DFT results

Compound & Symmetry & System & Method & Remark & Result \\
\hline
RbKO6 & C2/m, No. 12 & - & AM05 & - & mean density of states in a window of roughly ±0.2 eV centred on EF 1.635 states/eV per atom \\
SnBrI3 & P21 & at 4 GPa & PET-OMAD-S+D3(BJ) (machine-learned potential) & without LO-TO splitting & ω_max(Γ) 266 cm^-1 \\
zincblende MgSe & - & - & r2SCAN & - & orientation-averaged phonon thermal conductivity at 300 K 27.37 W/mK; isotropic average of the lattice thermal conductivity tensor at 300 K in the absence of isotopic disorder 30.38 W/mK \\
KNa2Au3SbAs & R3m, No. 160 & - & PET-OMat-S+D3(BJ) (machine-learned potential) & - & lowest optical phonon frequency at Γ (imaginary shown as negative) 34.49 cm^-1 \\